Computed values

1. YKTe₂ (R3̄m), electrons in the conduction band: r2SCAN+SOC Seebeck coefficient at 900 K (doping 1e+18 per cm³) -684 μV/K, Seebeck coefficient at 900 K (doping 1e+19 per cm³) -487 μV/K, Seebeck coefficient at 900 K (doping 1e+20 per cm³) -292 μV/K, Seebeck coefficient at 900 K (doping 1e+21 per cm³) -122 μV/K
2. monoclinic cesium bisulfate, electrons in the conduction band: HSE06+SOC Seebeck coefficient at 900 K (doping 1e+18 per cm³) -544 μV/K, Seebeck coefficient at 900 K (doping 1e+19 per cm³) -348 μV/K, Seebeck coefficient at 900 K (doping 1e+20 per cm³) -164 μV/K
3. calcium gluconate (C2), electrons in the conduction band: r2SCAN+SOC (remark: The electrons are so heavy that they may hop rather than move in bands, which the calculation assumes) Seebeck coefficient at 900 K (doping 1e+18 per cm³) -756 μV/K, Seebeck coefficient at 900 K (doping 1e+19 per cm³) -558 μV/K, Seebeck coefficient at 900 K (doping 1e+20 per cm³) -359 μV/K, Seebeck coefficient at 900 K (doping 1e+21 per cm³) -156 μV/K
4. Mg₃Sr₂H₁₀ (C2/m), hole carriers: HSE06+SOC Seebeck coefficient at 900 K (doping 1e+18 per cm³) 726 μV/K, Seebeck coefficient at 900 K (doping 1e+19 per cm³) 528 μV/K, Seebeck coefficient at 900 K (doping 1e+20 per cm³) 331 μV/K, Seebeck coefficient at 900 K (doping 1e+21 per cm³) 144 μV/K
5. MgY₂Ge₂ (P4/mbm), electrons in the conduction band: HSE06+SOC Seebeck coefficient at 900 K (doping 1e+18 per cm³) 5 μV/K, Seebeck coefficient at 900 K (doping 1e+19 per cm³) 5 μV/K, Seebeck coefficient at 900 K (doping 1e+20 per cm³) 5 μV/K, Seebeck coefficient at 900 K (doping 1e+21 per cm³) 6 μV/K
6. barium metatantalate (Pmma), hole carriers: r2SCAN+SOC Seebeck coefficient at 900 K (doping 1e+18 per cm³) 832 μV/K, Seebeck coefficient at 900 K (doping 1e+19 per cm³) 633 μV/K, Seebeck coefficient at 900 K (doping 1e+20 per cm³) 435 μV/K, Seebeck coefficient at 900 K (doping 1e+21 per cm³) 236 μV/K
7. CeLi₈O₆ (R3̄), electrons in the conduction band: r2SCAN+SOC (remark: The electrons are so heavy that they may hop rather than move in bands, which the calculation assumes) Seebeck coefficient at 900 K (doping 1e+18 per cm³) -876 μV/K, Seebeck coefficient at 900 K (doping 1e+19 per cm³) -678 μV/K, Seebeck coefficient at 900 K (doping 1e+20 per cm³) -480 μV/K, Seebeck coefficient at 900 K (doping 1e+21 per cm³) -282 μV/K
8. double perovskite MoMgBa₂O₆, hole carriers: HSE06+SOC Seebeck coefficient at 900 K (doping 1e+18 per cm³) 858 μV/K, Seebeck coefficient at 900 K (doping 1e+19 per cm³) 659 μV/K, Seebeck coefficient at 900 K (doping 1e+20 per cm³) 461 μV/K, Seebeck coefficient at 900 K (doping 1e+21 per cm³) 263 μV/K
9. YCd₄O₁₀B₃ (Cm), hole carriers: HSE06+SOC Seebeck coefficient at 900 K (doping 1e+18 per cm³) 785 μV/K, Seebeck coefficient at 900 K (doping 1e+19 per cm³) 586 μV/K, Seebeck coefficient at 900 K (doping 1e+20 per cm³) 388 μV/K, Seebeck coefficient at 900 K (doping 1e+21 per cm³) 194 μV/K
10. ordered Sn₀.₂₅Ge₀.₂₅Si₀.₅ (I4̄2d), electrons in the conduction band: HSE06+SOC Seebeck coefficient at 900 K (doping 1e+18 per cm³) -632 μV/K, Seebeck coefficient at 900 K (doping 1e+19 per cm³) -466 μV/K, Seebeck coefficient at 900 K (doping 1e+20 per cm³) -279 μV/K, Seebeck coefficient at 900 K (doping 1e+21 per cm³) -132 μV/K
11. pyrite-type zinc disulfide, electrons in the conduction band: r2SCAN+SOC Seebeck coefficient at 900 K (doping 1e+18 per cm³) -748 μV/K, Seebeck coefficient at 900 K (doping 1e+19 per cm³) -550 μV/K, Seebeck coefficient at 900 K (doping 1e+20 per cm³) -353 μV/K, Seebeck coefficient at 900 K (doping 1e+21 per cm³) -166 μV/K
12. GaRh₂Ta₂Sb (I4̄2d), electrons in the conduction band: HSE06+SOC Seebeck coefficient at 900 K (doping 1e+18 per cm³) -613 μV/K, Seebeck coefficient at 900 K (doping 1e+19 per cm³) -418 μV/K, Seebeck coefficient at 900 K (doping 1e+20 per cm³) -229 μV/K, Seebeck coefficient at 900 K (doping 1e+21 per cm³) -86 μV/K